Relaxed structures from a DFT study of these cases:
- the reaction Ga(PMe3)* + PMe3(g) → Ga(PMe3)2* at the added Ga atom (originally bonded to 6 F) on GaF3(01-12) with one added GaF3 unit
- the reaction Ga(PMe3)2* + 3 F* → GaF3(PMe3)2(g) at the added Ga atom (originally bonded to 6 F) on GaF3(01-12) with one added GaF3 unit
- the reaction Ga* + 3 F* → GaF3(g) at the added Ga atom (originally bonded to 6 F) on GaF3(01-12) with one added GaF3 unit
- the reaction Ga* + 3 F* + 2 PMe3(g) → GaF3(PMe3)2(g) at the added Ga atom (originally bonded to 6 F) on GaF3(01-12) with one added GaF3 unit
- the etch reaction GaF3(s) + 2 PMe3(g) → GaF3(PMe3)2(g) of bulk GaF3 (R-3c)
- the added Ga atom (originally bonded to 6 F) carrying 1 PMe3 on GaF3(01-12) with one added GaF3 unit
- the added Ga atom (originally bonded to 6 F) carrying 2 PMe3 on GaF3(01-12) with one added GaF3 unit

They can include metastable forms and reference structures, such as a clean host or a free molecule. Learned potentials proposed many of the starting structures, and made any amorphous part.

A slab (C6F147Ga49H18P2), relaxed in r2SCAN+rVV10 with the first 56 atoms held:
222
Lattice="14.2072 0 0 0.9766 14.1736 0 0 0 32.5" pbc="T T F"
F 6.819 0.623 6
F 13.922 0.623 6
F 3.511 4.167 6.001
F 10.614 4.166 6
F 7.306 7.71 6
F 14.411 7.71 6.001
F 3.999 11.253 6.001
F 11.103 11.253 6
F 2.131 0.551 7.268
F 9.235 0.551 7.268
F 4.355 1.89 7.332
F 11.459 1.89 7.331
F 5.927 4.095 7.269
F 13.031 4.095 7.268
F 1.047 5.433 7.332
F 8.151 5.433 7.331
F 2.62 7.638 7.269
F 9.723 7.638 7.268
F 4.843 8.977 7.332
F 11.947 8.977 7.331
F 6.415 11.182 7.269
F 13.519 11.181 7.269
F 1.536 12.52 7.332
F 8.639 12.52 7.331
Ga 0.254 0.226 7.605
Ga 7.357 0.226 7.605
Ga 4.05 3.77 7.606
Ga 11.153 3.77 7.605
Ga 0.742 7.313 7.606
Ga 7.846 7.313 7.605
Ga 4.538 10.857 7.606
Ga 11.642 10.857 7.605
Ga 3.792 0.278 8.02
Ga 10.896 0.278 8.02
Ga 0.484 3.821 8.02
Ga 7.588 3.821 8.02
Ga 4.28 7.365 8.02
Ga 11.384 7.365 8.02
Ga 0.973 10.908 8.02
Ga 8.076 10.908 8.02
F 7.137 2.047 8.249
F 14.241 2.047 8.249
F 2.252 3.317 8.225
F 9.355 3.317 8.225
F 3.829 5.591 8.25
F 10.933 5.591 8.249
F 6.048 6.86 8.226
F 13.151 6.86 8.225
F 7.626 9.134 8.249
F 14.729 9.134 8.25
F 2.74 10.403 8.226
F 9.844 10.403 8.225
F 4.318 12.678 8.249
F 11.421 12.678 8.249
F 6.536 13.947 8.225
F 13.639 13.947 8.225
F 4.575 3.443 9.464
F 11.666 3.438 9.461
F 1.235 7.017 9.5
F 8.374 6.989 9.463
F 5.073 10.538 9.459
F 12.141 10.556 9.491
F 1.756 14.067 9.457
F 8.857 14.081 9.467
F 3.416 0.883 9.709
F 10.511 0.871 9.712
F 7.212 4.425 9.71
F 14.309 4.41 9.707
F 3.929 7.969 9.711
F 11.013 7.969 9.705
F 7.713 11.525 9.707
F 14.807 11.501 9.71
F 12.865 0.882 10.844
F 2.956 11.518 10.832
F 5.768 0.893 10.859
F 1.007 2.227 10.853
F 8.114 2.251 10.878
F 2.461 4.414 10.853
F 9.558 4.432 10.863
F 4.835 5.779 10.866
F 11.903 5.777 10.855
F 6.274 7.984 10.858
F 13.373 7.974 10.934
F 1.515 9.31 10.916
F 8.608 9.341 10.865
F 10.06 11.536 10.905
F 5.301 12.882 10.87
F 12.394 12.871 10.92
Ga 0.462 0.457 11.204
Ga 7.57 0.474 11.214
Ga 4.265 4.017 11.212
Ga 11.365 4.008 11.211
Ga 8.069 7.562 11.211
Ga 4.751 11.1 11.207
Ga 0.974 7.539 11.308
Ga 11.862 11.089 11.278
Ga 4.022 0.477 11.477
Ga 11.125 0.476 11.476
Ga 0.714 3.998 11.47
Ga 7.815 4.026 11.479
Ga 4.53 7.556 11.483
Ga 11.619 7.553 11.459
Ga 1.215 11.091 11.471
Ga 8.311 11.115 11.472
F 2.214 0.06 11.831
F 9.313 0.071 11.847
F 3.739 2.305 11.841
F 10.824 2.305 11.837
F 6.012 3.601 11.837
F 13.103 3.577 11.817
F 0.405 5.808 11.827
F 7.532 5.854 11.843
F 2.744 7.082 11.803
F 9.807 7.14 11.826
F 4.235 9.39 11.832
F 11.295 9.368 11.83
F 6.504 10.697 11.821
F 13.621 10.655 11.82
F 0.915 12.927 11.824
F 8.013 12.946 11.847
F 0.077 1.093 12.973
F 7.191 1.128 12.986
F 10.97 4.637 12.99
F 3.891 4.651 12.985
F 7.747 8.213 12.991
F 4.391 11.761 12.97
F 0.693 8.088 13.103
F 11.544 11.671 13.067
F 4.567 0.154 13.24
F 11.675 0.194 13.236
F 1.245 3.583 13.209
F 8.342 3.682 13.248
F 12.078 7.124 13.214
F 5.128 7.21 13.214
F 1.812 10.801 13.201
F 8.833 10.778 13.232
F 1.534 5.878 14.302
F 3.062 8.185 14.291
F 12.372 9.447 14.315
F 2.476 1.046 14.448
F 13.35 4.581 14.376
F 5.388 9.559 14.428
F 6.759 11.705 14.449
F 13.906 11.719 14.353
F 9.569 1.079 14.482
F 4.83 2.469 14.519
F 6.254 4.577 14.489
F 8.639 5.993 14.461
F 2.048 13.094 14.491
F 9.128 13.107 14.522
F 11.943 2.466 14.573
Ga 0.668 0.711 14.654
Ga 7.763 0.731 14.668
Ga 4.437 4.277 14.684
Ga 11.568 4.281 14.674
Ga 8.238 7.786 14.692
F 10.076 8.081 14.694
Ga 4.953 11.335 14.654
Ga 12.143 11.26 14.802
Ga 1.316 7.7 14.876
Ga 0.959 4.245 15.037
Ga 11.933 7.757 15.026
Ga 1.44 11.312 15.043
Ga 4.262 0.691 15.092
Ga 11.372 0.686 15.085
Ga 8.059 4.243 15.091
Ga 4.739 7.811 15.065
Ga 8.547 11.319 15.07
F 13.694 7.296 15.323
F 0.938 9.527 15.334
F 6.125 0.283 15.388
F 13.236 0.26 15.394
F 0.513 2.375 15.416
F 2.809 3.813 15.409
F 9.928 3.837 15.39
F 4.301 5.958 15.429
F 6.606 7.328 15.377
F 8.071 9.47 15.424
F 3.316 10.888 15.367
F 10.368 10.878 15.359
F 4.8 13.008 15.431
F 11.87 13.042 15.357
F 7.617 2.394 15.463
F 11.438 5.943 15.506
F 1.871 7.296 16.507
F 12.708 10.791 16.529
F 3.906 1.2 16.725
F 0.461 4.694 16.657
F 7.752 4.803 16.717
F 4.524 8.456 16.677
F 8.178 11.832 16.708
F 1.167 11.885 16.694
F 11.028 1.126 16.755
F 11.756 8.401 16.754
H 10.702 12.919 17.295
H 14.268 6.677 17.709
H 1.932 8.968 17.682
H 13.665 13.114 17.759
Ga 12.274 9.781 18.136
C 10.545 12.776 18.361
H 9.666 12.148 18.501
C 1.596 9.355 18.643
H 1.561 10.444 18.602
C 14.108 6.919 18.758
C 13.384 13.126 18.812
H 10.399 13.753 18.826
P 14.171 8.696 19.019
H 13.132 6.553 19.082
F 10.891 9.17 19.09
P 12.004 11.992 19.073
H 13.099 14.14 19.098
H 0.691 6.438 19.337
H 2.295 9.022 19.412
H 14.25 12.803 19.392
C 13.942 8.932 20.805
C 11.676 11.941 20.856
H 10.881 11.22 21.044
H 12.923 8.666 21.088
H 14.129 9.974 21.068
H 11.368 12.928 21.206
H 14.651 8.305 21.347
H 12.566 11.635 21.404

A slab (C6F147Ga49H18P2), relaxed in r2SCAN+rVV10 with the first 56 atoms held:
222
Lattice="14.2072 0 0 0.9766 14.1736 0 0 0 32.5" pbc="T T F"
F 6.819 0.623 6
F 13.922 0.623 6
F 3.511 4.167 6.001
F 10.614 4.166 6
F 7.306 7.71 6
F 14.411 7.71 6.001
F 3.999 11.253 6.001
F 11.103 11.253 6
F 2.131 0.551 7.268
F 9.235 0.551 7.268
F 4.355 1.89 7.332
F 11.459 1.89 7.331
F 5.927 4.095 7.269
F 13.031 4.095 7.268
F 1.047 5.433 7.332
F 8.151 5.433 7.331
F 2.62 7.638 7.269
F 9.723 7.638 7.268
F 4.843 8.977 7.332
F 11.947 8.977 7.331
F 6.415 11.182 7.269
F 13.519 11.181 7.269
F 1.536 12.52 7.332
F 8.639 12.52 7.331
Ga 0.254 0.226 7.605
Ga 7.357 0.226 7.605
Ga 4.05 3.77 7.606
Ga 11.153 3.77 7.605
Ga 0.742 7.313 7.606
Ga 7.846 7.313 7.605
Ga 4.538 10.857 7.606
Ga 11.642 10.857 7.605
Ga 3.792 0.278 8.02
Ga 10.896 0.278 8.02
Ga 0.484 3.821 8.02
Ga 7.588 3.821 8.02
Ga 4.28 7.365 8.02
Ga 11.384 7.365 8.02
Ga 0.973 10.908 8.02
Ga 8.076 10.908 8.02
F 7.137 2.047 8.249
F 14.241 2.047 8.249
F 2.252 3.317 8.225
F 9.355 3.317 8.225
F 3.829 5.591 8.25
F 10.933 5.591 8.249
F 6.048 6.86 8.226
F 13.151 6.86 8.225
F 7.626 9.134 8.249
F 14.729 9.134 8.25
F 2.74 10.403 8.226
F 9.844 10.403 8.225
F 4.318 12.678 8.249
F 11.421 12.678 8.249
F 6.536 13.947 8.225
F 13.639 13.947 8.225
F 4.576 3.444 9.464
F 11.665 3.435 9.46
F 1.236 7.017 9.499
F 8.376 6.987 9.46
F 5.076 10.538 9.458
F 12.132 10.563 9.505
F 1.756 14.07 9.458
F 8.856 14.08 9.467
F 3.417 0.884 9.709
F 10.513 0.863 9.715
F 7.211 4.427 9.709
F 14.308 4.411 9.707
F 3.926 7.971 9.71
F 11.006 7.975 9.7
F 7.716 11.53 9.705
F 14.807 11.5 9.71
F 12.864 0.882 10.847
F 11.899 5.774 10.843
F 2.958 11.521 10.828
F 5.767 0.893 10.858
F 1.007 2.23 10.852
F 8.112 2.252 10.876
F 2.46 4.417 10.852
F 9.557 4.431 10.86
F 4.834 5.782 10.864
F 6.273 7.984 10.852
F 13.373 7.975 10.92
F 1.519 9.31 10.917
F 8.608 9.341 10.857
F 10.065 11.536 10.925
F 5.303 12.885 10.869
F 12.393 12.865 10.94
Ga 0.462 0.46 11.206
Ga 7.57 0.474 11.213
Ga 4.264 4.019 11.211
Ga 11.363 4.005 11.209
Ga 8.068 7.563 11.204
Ga 4.753 11.103 11.204
Ga 0.972 7.542 11.307
Ga 11.866 11.085 11.308
Ga 11.619 7.55 11.444
Ga 4.022 0.48 11.477
Ga 11.125 0.473 11.483
Ga 0.714 4 11.471
Ga 7.814 4.027 11.478
Ga 4.528 7.559 11.481
Ga 1.217 11.094 11.47
Ga 8.312 11.115 11.466
F 2.215 0.064 11.833
F 9.309 0.072 11.849
F 3.739 2.308 11.841
F 10.822 2.304 11.837
F 6.011 3.605 11.837
F 13.102 3.58 11.817
F 0.402 5.812 11.824
F 7.532 5.857 11.841
F 2.741 7.086 11.804
F 9.806 7.14 11.823
F 4.237 9.394 11.83
F 11.298 9.358 11.839
F 13.629 10.646 11.824
F 6.506 10.699 11.819
F 0.915 12.929 11.82
F 8.013 12.944 11.849
F 0.083 1.103 12.972
F 7.186 1.13 12.982
F 10.97 4.637 12.986
F 3.89 4.656 12.984
F 7.735 8.222 12.981
F 4.395 11.768 12.966
F 0.68 8.091 13.105
F 11.56 11.637 13.11
F 4.565 0.16 13.243
F 11.672 0.183 13.24
F 1.245 3.595 13.211
F 8.341 3.684 13.245
F 12.109 7.108 13.19
F 5.127 7.214 13.211
F 1.819 10.805 13.198
F 8.838 10.759 13.225
F 1.512 5.893 14.304
F 3.06 8.194 14.284
F 12.373 9.436 14.34
F 13.344 4.584 14.388
F 5.392 9.565 14.423
F 6.766 11.698 14.448
F 13.906 11.716 14.36
F 2.058 13.105 14.445
F 2.481 1.054 14.474
F 9.57 1.072 14.478
F 4.832 2.474 14.521
F 6.254 4.583 14.485
F 8.636 5.994 14.46
F 9.132 13.102 14.5
F 11.941 2.454 14.552
F 10.073 8.081 14.617
Ga 4.952 11.339 14.648
Ga 0.668 0.715 14.656
Ga 7.77 0.733 14.659
Ga 4.438 4.283 14.682
Ga 11.564 4.261 14.669
Ga 8.236 7.787 14.674
Ga 1.307 7.715 14.877
Ga 12.166 11.247 14.873
Ga 0.956 4.253 15.044
Ga 11.923 7.733 14.983
Ga 1.444 11.335 15.037
Ga 8.558 11.322 15.04
Ga 4.27 0.696 15.097
Ga 11.378 0.671 15.094
Ga 8.057 4.243 15.092
Ga 4.732 7.818 15.059
F 0.947 9.546 15.33
F 6.137 0.278 15.385
F 13.24 0.258 15.386
F 0.509 2.384 15.413
F 2.81 3.827 15.408
F 9.923 3.831 15.388
F 4.305 5.967 15.425
F 6.607 7.342 15.371
F 13.68 7.33 15.369
F 8.097 9.466 15.444
F 3.321 10.893 15.366
F 10.367 10.87 15.387
F 4.814 13.008 15.433
F 11.867 13.035 15.38
F 7.613 2.396 15.455
F 11.42 5.94 15.476
F 1.897 7.315 16.495
F 12.717 10.743 16.59
F 3.941 1.199 16.736
F 11.021 1.157 16.744
F 0.477 4.713 16.665
F 7.743 4.811 16.713
F 11.616 8.356 16.725
F 4.546 8.469 16.674
F 8.2 11.851 16.686
F 1.187 11.962 16.664
H 10.278 12.692 17.311
H 2.087 9.097 17.555
H 14.51 6.697 17.891
Ga 12.268 9.49 18.127
H 8.78 10.298 18.177
H 11.734 13.222 18.17
C 10.744 12.785 18.289
H 1.67 10.629 18.361
C 1.756 9.551 18.486
C 14.422 7.053 18.916
H 10.128 13.438 18.911
P 14.381 8.853 18.978
P 10.847 11.156 19.044
C 9.194 10.448 19.172
H 2.484 9.308 19.264
H 13.505 6.681 19.372
F 11.518 8.353 19.363
H 1.087 6.7 19.471
H 9.274 9.495 19.694
H 8.541 11.134 19.714
C 14.228 9.243 20.746
C 11.364 11.442 20.759
H 12.333 11.941 20.784
H 14.266 10.32 20.906
H 13.289 8.842 21.123
H 0.857 8.782 21.276
H 11.428 10.489 21.281
H 10.628 12.079 21.253

A slab (C6F147Ga49H18P2), relaxed in r2SCAN+rVV10 with the first 56 atoms held:
222
Lattice="14.2072 0 0 0.9766 14.1736 0 0 0 32.5" pbc="T T F"
F 6.819 0.623 6
F 13.922 0.623 6
F 3.511 4.167 6.001
F 10.614 4.166 6
F 7.306 7.71 6
F 14.411 7.71 6.001
F 3.999 11.253 6.001
F 11.103 11.253 6
F 2.131 0.551 7.268
F 9.235 0.551 7.268
F 4.355 1.89 7.332
F 11.459 1.89 7.331
F 5.927 4.095 7.269
F 13.031 4.095 7.268
F 1.047 5.433 7.332
F 8.151 5.433 7.331
F 2.62 7.638 7.269
F 9.723 7.638 7.268
F 4.843 8.977 7.332
F 11.947 8.977 7.331
F 6.415 11.182 7.269
F 13.519 11.181 7.269
F 1.536 12.52 7.332
F 8.639 12.52 7.331
Ga 0.254 0.226 7.605
Ga 7.357 0.226 7.605
Ga 4.05 3.77 7.606
Ga 11.153 3.77 7.605
Ga 0.742 7.313 7.606
Ga 7.846 7.313 7.605
Ga 4.538 10.857 7.606
Ga 11.642 10.857 7.605
Ga 3.792 0.278 8.02
Ga 10.896 0.278 8.02
Ga 0.484 3.821 8.02
Ga 7.588 3.821 8.02
Ga 4.28 7.365 8.02
Ga 11.384 7.365 8.02
Ga 0.973 10.908 8.02
Ga 8.076 10.908 8.02
F 7.137 2.047 8.249
F 14.241 2.047 8.249
F 2.252 3.317 8.225
F 9.355 3.317 8.225
F 3.829 5.591 8.25
F 10.933 5.591 8.249
F 6.048 6.86 8.226
F 13.151 6.86 8.225
F 7.626 9.134 8.249
F 14.729 9.134 8.25
F 2.74 10.403 8.226
F 9.844 10.403 8.225
F 4.318 12.678 8.249
F 11.421 12.678 8.249
F 6.536 13.947 8.225
F 13.639 13.947 8.225
F 4.579 3.441 9.462
F 11.67 3.441 9.46
F 1.237 7.016 9.5
F 8.374 6.994 9.466
F 5.07 10.537 9.462
F 12.14 10.557 9.495
F 1.756 14.061 9.455
F 8.855 14.081 9.465
F 3.411 0.882 9.708
F 10.506 0.879 9.705
F 7.212 4.429 9.708
F 14.309 4.414 9.704
F 3.935 7.968 9.713
F 11.023 7.968 9.709
F 7.714 11.521 9.709
F 14.811 11.495 9.714
F 5.761 0.894 10.848
F 12.864 0.879 10.834
F 1.004 2.222 10.844
F 2.464 4.411 10.847
F 2.954 11.513 10.844
F 8.113 2.254 10.872
F 9.561 4.437 10.856
F 4.842 5.779 10.863
F 11.913 5.783 10.86
F 6.28 7.989 10.871
F 13.378 7.973 10.947
F 1.52 9.309 10.922
F 8.61 9.343 10.872
F 10.061 11.538 10.914
F 5.295 12.878 10.872
F 12.392 12.871 10.911
Ga 0.459 0.452 11.198
Ga 7.564 0.478 11.211
Ga 4.269 4.015 11.208
Ga 11.367 4.013 11.209
Ga 8.075 7.565 11.218
Ga 4.751 11.096 11.212
Ga 0.981 7.535 11.307
Ga 11.863 11.092 11.284
Ga 4.02 0.476 11.474
Ga 11.119 0.478 11.463
Ga 0.717 3.993 11.461
Ga 7.819 4.029 11.475
Ga 4.537 7.554 11.486
Ga 11.623 7.557 11.47
Ga 1.214 11.086 11.481
Ga 8.31 11.119 11.479
F 2.211 0.056 11.827
F 9.308 0.071 11.834
F 3.74 2.304 11.839
F 10.824 2.308 11.828
F 6.016 3.601 11.835
F 13.107 3.576 11.811
F 0.413 5.803 11.828
F 7.533 5.856 11.843
F 2.751 7.077 11.802
F 9.811 7.139 11.828
F 4.235 9.386 11.837
F 11.3 9.373 11.841
F 6.501 10.698 11.827
F 13.622 10.657 11.83
F 0.916 12.923 11.83
F 8.004 12.951 11.84
F 7.174 1.137 12.976
F 14.28 1.077 12.968
F 3.9 4.651 12.98
F 10.979 4.655 12.981
F 7.773 8.213 13.008
F 4.381 11.753 12.979
F 0.712 8.086 13.099
F 11.557 11.676 13.075
F 4.565 0.144 13.235
F 11.677 0.178 13.214
F 1.259 3.558 13.192
F 8.353 3.686 13.24
F 5.138 7.21 13.219
F 12.051 7.154 13.24
F 1.791 10.803 13.226
F 8.821 10.788 13.238
F 1.569 5.853 14.278
F 3.072 8.179 14.299
F 2.466 1.019 14.428
F 9.554 1.093 14.411
F 13.375 4.578 14.366
F 12.381 9.463 14.379
F 5.381 9.557 14.449
F 13.895 11.714 14.415
F 4.84 2.459 14.5
F 11.957 2.472 14.476
F 6.27 4.573 14.486
F 8.649 6.004 14.453
F 6.749 11.708 14.469
F 9.115 13.118 14.489
F 2.026 13.073 14.57
Ga 0.655 0.695 14.65
Ga 7.755 0.738 14.657
Ga 4.455 4.268 14.673
Ga 11.589 4.281 14.659
Ga 8.255 7.798 14.716
Ga 4.945 11.334 14.663
F 10.091 8.077 14.826
Ga 12.115 11.286 14.83
Ga 1.332 7.67 14.865
Ga 11.347 0.715 15.039
Ga 0.983 4.221 15.007
Ga 4.256 0.69 15.083
Ga 8.081 4.248 15.083
Ga 4.752 7.801 15.071
Ga 11.962 7.757 15.075
Ga 1.428 11.279 15.081
Ga 8.544 11.342 15.087
F 13.723 7.235 15.272
F 10.358 10.876 15.343
F 6.118 0.293 15.385
F 13.21 0.269 15.385
F 0.517 2.358 15.404
F 2.828 3.792 15.392
F 9.946 3.836 15.37
F 4.315 5.945 15.427
F 6.617 7.332 15.39
F 0.937 9.489 15.36
F 8.06 9.489 15.43
F 3.31 10.881 15.387
F 4.787 13.009 15.435
F 11.838 13.078 15.358
F 7.626 2.399 15.457
F 11.47 5.926 15.524
F 1.866 7.236 16.496
F 0.502 4.627 16.643
F 12.655 10.86 16.596
F 3.881 1.214 16.707
F 10.996 1.289 16.662
F 7.778 4.815 16.708
F 4.512 8.423 16.69
F 8.212 11.895 16.714
F 11.939 8.366 16.815
F 1.142 11.779 16.763
H 13.396 13.371 17.518
H 14.263 6.429 17.592
H 2.132 8.785 17.828
H 11.707 13.204 18.014
Ga 12.674 9.802 18.155
C 12.728 13.314 18.376
C 14.047 6.618 18.64
H 13.01 6.359 18.858
C 1.815 8.836 18.867
H 11.829 0.06 18.957
P 14.297 8.346 19.033
F 11.158 9.594 19.045
H 1.337 12.226 18.989
H 0.514 6.003 19.238
H 1.941 9.847 19.25
H 2.434 8.144 19.443
P 13.205 11.887 19.36
C 14.907 12.25 19.874
H 14.944 13.246 20.32
H 1.059 11.527 20.605
H 11.154 11.825 20.594
C 13.926 8.483 20.808
C 12.199 11.971 20.867
H 12.869 8.278 20.979
H 14.157 9.483 21.172
H 14.534 7.763 21.358
H 12.325 12.94 21.352
H 12.479 11.179 21.561
